Computed values

HSE06 hybrid DFT gives Cs2PtF4Cl2 [I4/mmm] (-1% uniaxial strain along [001]) a calculated minimum direct energy gap of 3.559 eV.
DFT (PBEsol) predicts that As3B2In4Sb3 [P3m1] has a VRH shear modulus G of 15.29 GPa, an E_Hill of 41.87 GPa, an elastic stiffness coefficient c11 of 61.01 GPa, an elastic stiffness coefficient c12 of 45.20 GPa, an elastic stiffness coefficient c13 of 40.22 GPa and an elastic stiffness coefficient c33 of 125.1 GPa.
DFT-LDA gives CN4Ta3V2 [P-6m2] an electronic density of states near the Fermi level (within about 0.2 eV) of 0.416 states/eV per atom.
HISS gives AgF6Te [Fm-3m] (+2.4% (111) biaxial strain) a lowest zone-centre optic mode frequency (negative when imaginary) of 36.42 cm⁻¹.
r2SCAN+D3(BJ) predicts that S8SnTiV2 [P2/m] has a calculated energy band gap of 0.00 eV.
r2SCAN meta-GGA gives Hf2RuRh [Fm-3m] (on the lattice of Ti2RuRh) an electronic density of states near the Fermi level (within about 0.2 eV) of 0.591 states/eV per atom, a mean carrier speed at the Fermi energy of 4.992 10⁵ m/s, an isotropically averaged Drude plasma energy of 6.061 eV and an orientation-averaged ρλ product of 8.178 10⁻¹⁶ Ω m².
r2SCAN meta-GGA gives CuO6Sc3 [P-1] (-1.5% (010) biaxial strain) (remark: doubtful) a mean high-frequency relative permittivity of 6.116 and a static refractive index n(0) averaged over directions of 2.473.
DFT (PBEsol) predicts that Br5In2K3 [I4/mmm] ([110]–[001] shear strain: +2.25%) (remark: without LO-TO splitting) has an ω_max(Γ) of 135 cm⁻¹.
PET-OMAD-S (machine-learned potential) predicts that ordered HgS0.5Te0.5 [I-42d] (same cell size and shape as Cd2STe) (remark: without LO-TO splitting) has an ω_max(Γ) of 259 cm⁻¹.
r2SCAN meta-GGA predicts that Ba2Br2CN2 [C2/m] (-1.5% (001) biaxial strain, out-of-plane dimension fixed) (remark: without LO-TO splitting) has an ω_max(Γ) of 2015 cm⁻¹.
r2SCAN meta-GGA gives IrMgRuTi [Imm2] an electronic density of states near the Fermi level (within about 0.4 eV) of 0.632 states/eV per atom.
r2SCAN meta-GGA predicts that ordered AlAs0.2Sb0.8 [R3m] (at 2 gigapascals) has a volume per atom of 27.3 Å³ per atom.
PET-MAD-S 1.6 (machine-learned potential) gives SrLa2Zn3 [P4/mmm] a VRH shear modulus G of 17.75 GPa, an E_Hill of 46.04 GPa, an elastic stiffness coefficient c11 of 53.40 GPa, an elastic stiffness coefficient c12 of 29.08 GPa, an elastic stiffness coefficient c13 of 29.15 GPa and an elastic stiffness coefficient c33 of 58.64 GPa.
GW (G0W0@r2SCAN) gives C3Si2Ti [P3m1] (uniaxial strain ∥ [0001]: -3%, transverse dimensions constant) a calculated minimum direct energy gap of 2.042 eV.
mBJ predicts that ZnGa2SnN4 [I-4] has a harmonic average of the effective mass of holes over crystal directions of 0.442 m_0.
BEEF-vdW predicts that SnZnSe2 [Cm] has a volume per atom of 30.0 Å³ per atom.